a free-standing (111) film of 2 cation layers cut from polar orthorhombic (Pca21) ZrO2, polar axis c, with 1 × (F⁻ added on the positive face and O replaced by F on the negative face) per 46 Å² cell by r²SCAN+rVV10 (remark: not checked against measurements) => out-of-plane distance between metal-ion layers 1 and 2, numbered from the positively poled face 2.961 Å
substrate-free Hf0.5Zr0.5O2 film with a thickness of 6 cation layers, cut parallel to the (001) plane of the polar Pca21 crystal, c-axis polarization, Hf and Zr occupying alternate planes, 1×2 lateral cell, adsorbed OH⁻ on the positive face and H⁺ on the negative face, each at a coverage of 1 per 53 Å² by r²SCAN+rVV10 (remark: not checked against measurements) => out-of-plane distance between metal-ion layers 1 and 2, numbered from the positively poled face 2.481 Å, out-of-plane distance between metal-ion layers 2 and 3, numbered from the positively poled face 2.566 Å, out-of-plane distance between metal-ion layers 3 and 4, numbered from the positively poled face 2.543 Å, out-of-plane distance between metal-ion layers 4 and 5, numbered from the positively poled face 2.581 Å, out-of-plane distance between metal-ion layers 5 and 6, numbered from the positively poled face 2.533 Å
substrate-free HfO2 film with a thickness of 8 cation layers, cut parallel to the (011) plane of the polar Pca21 crystal, polar axis along c, 1 H2O adsorbed on each surface per 37 Å² cell by r²SCAN+rVV10 (remark: not checked against measurements) => out-of-plane distance between metal-ion layers 1 and 2, numbered from the positively poled face 1.445 Å, out-of-plane distance between metal-ion layers 2 and 3, numbered from the positively poled face 1.970 Å, out-of-plane distance between metal-ion layers 3 and 4, numbered from the positively poled face 1.720 Å, out-of-plane distance between metal-ion layers 4 and 5, numbered from the positively poled face 1.866 Å, out-of-plane distance between metal-ion layers 5 and 6, numbered from the positively poled face 1.704 Å, out-of-plane distance between metal-ion layers 6 and 7, numbered from the positively poled face 1.902 Å